DFT results

trigonal Te in P3121 by PBE+D3(BJ) => a 4.314 Å, lattice constant c 5.966 Å; vs experiment: a = 4.457, c = 5.927 Å (trigonal (A8))
ordered LaNi4Al0.5Ga0.5 in P-6m2, no. 187 by DFT (PBEsol) => volume per atom 14.4 Å³/atom